DFT results

- AgBiSCl2 in Cmcm, orthorhombic: r²SCAN+rVV10 formation enthalpy -0.8 eV/atom
- ErMoO4 in P4/nmm: DFT-r2SCAN formation enthalpy -2.8 eV/atom
- La2Os4Be4I in I4/mmm: r²SCAN+rVV10 formation enthalpy -0.3 eV/atom
- KTaN2 in I-42d, tetragonal: r²SCAN+rVV10 formation enthalpy -1.1 eV/atom